DFT results

When the reaction RuCp2* → Ru(Cp)* + (Cp)* on Ru(0001) precovered with 3.8 NH per nm² (1.59 nm² cell) is calculated with RPBE//rev-vdW-DF2 (remark: the saddle is mainly another motion than the bond's breaking; the reactant is unbound in this method, so this means little), the reaction barrier measured from the adsorbed reactant is 2.47 eV.